First-principles data

## Zr3Ni4Si4 (Immm, orthorhombic), Hf-on-Zr substitution (12-fold site), 1 in 9
DFT (PBEsol) results
density of states within about 0.4 eV of the Fermi level: 0.409 states/eV per atom